| Formula | Space group | System | Functional | Remark | Formation energy per unit step length extrapolated to the non-interacting step limit from terrace widths between 4.2 and 12.6 Å [meV/Å] |
|---|---|---|---|---|---|
| ruthenium aluminide (RuAl) | Pm-3m | step running parallel to [011] on Al-terminated (100) terraces, not reconstructed, height of one monolayer | PBEsol | the same calculation in r2SCAN+rVV10 missed its lab check | 309.6 |